Computed values

r²SCAN predicts that hexagonal lanthanum iridium beryllium boride (La₃IrBe₃B₂) (P6̄2m) has a formation energy per atom of -0.2 eV per atom.

r²SCAN gives Y3InN2 (P63/mmc) (spin-orbit: if heavy) a 300 K resistivity of 8-nm-wide square nanowires from r2SCAN, corrected for spin-orbit interaction where applicable of 34.6 uOhm cm.

r²SCAN gives the (101) surface of MgAgAl (Cmcm) a vacuum work function of 4.2 eV.

r2SCAN+rVV10 gives LiTe3 (Im-3m) (wavelength: 633, thickness: 10) a lowest plasma energy ħω_p over all polarisations of 7.08 eV, a ratio of the second-largest to the largest principal plasma energy of 1, a transparency bandwidth above the lowest plasmon energy of 0.00 eV, a reflectivity at 633 nm of 82 %, a localised surface plasmon Q factor (−ε_1/ε_2) for 633 nm light of 2.28 and a lightness in CIE L*a*b* colour space of 92.

r²SCAN predicts that cubic Sr₂ZnSbO₆ (Fm3̄m) has a calculated density of 5.99 g/cm^3, a formation energy ΔE_cp relative to the most competing phases of 73 meV/atom, a cohesive energy of 4.63 eV per atom and an electronic density of states at the Fermi level N(E_F) of 0.47 per eV per atom.

phonons alone in r2SCAN, at 300 K gives cubic scandium titanium nitride (Sc₃TiN₄) (Pm3̄m) (spin-orbit: if heavy) a ρ_ph(300 K) from r2SCAN with any SOC correction of 27.38 uOhm cm and a conduction-electron mean free path at room temperature calculated with r2SCAN plus any correction for spin-orbit interaction of 6.7 nm.

r²SCAN predicts that triclinic In₆SnO₇(OH)₇ (P1) has a shear modulus G of 63 GPa and a Young's modulus E of 163 GPa.

r²SCAN gives cubic intermetallic NiIr₃ (Pm3̄m) a net magnetic moment μ of 0.6 μB/atom.

LDA predicts that cubic intermetallic TiIrBe₂ (Fm3̄m) has a bulk modulus B_0 of 215 GPa.

r2SCAN+rVV10 gives the (20-1) surface of Mg8CuAg7Sb8 (C2) an E_surf of 0.7 J m⁻².

r2SCAN+rVV10 predicts that the (001) triclinic RuN₃Cl₂ surface (P1̄) has an ionisation energy of 6.3 eV.

r2SCAN+rVV10 gives trigonal scandium zirconium selenide (Sc₂ZrSe₃) (P3̄m1) a net magnetic moment μ of 0.0 μB/atom.

HSE predicts that CaYZnGaAs2O2 (R3m) (remark: or more) has a largest principal electron effective mass (HSE06) of 50 m0.

r2SCAN+DMFT at 600 K with U = 8 eV, J = 1.1 eV and a fixed double counting gives L10 MnPd (P4/mmm) (u: 8.0, j: 1.1, double counting: fixed, bands: r2scan, kelvin: 600, wavelength: 5000) an energy gap of the paramagnetic phase in the DMFT optical-response calculation of 0.0 eV, a DMFT reflectance at 5000 nm of 86 %, an optical absorption coefficient α at λ = 5000 nm (DMFT) of 30.2 per μm, an optical spectral weight ratio SW_DMFT/SW_band (0.5 eV cutoff) of 41 %, a DMFT solar absorptance of a flat metal surface of 37 % and a visible light transmittance of a 10 nm metal film (DMFT) of 17 %.

r²SCAN gives SrCaLuInTe4 (P2/m) (temperature: 300) a κ_L,c(300 K) from DFT (r2SCAN) + phonon BTE of 1.65 W m-1 K-1.

TASK predicts that rhombohedral Be₂(NH₃)B₄N₄F₄ (R3) has a calculated E_g^dir − E_g (TASK) of 0.00 eV.